At the r²SCAN+SOC level, LaIn2 (Fd-3m, no. 227) shows a formation energy of -0.63 eV/atom. According to rev-vdW-DF2, Ga3AlBN5 (R3m, no. 160) (remark: doubtful: it includes the strain energy of another functional's geometry) has a formation energy of -0.71 eV/atom. According to LAK, MgGa2 (P6/mmm) has a formation energy of -0.04 eV/atom. Measurements on MgGa2 (phase not stated) find a formation enthalpy of -27.72 kJ/mol (derived from measured fusion and liquid mixing enthalpies, fusion and mixing calorimetry). According to DFT-LDA, SnBi3 (Pmm2, no. 25) has a formation energy of 0.06 eV/atom.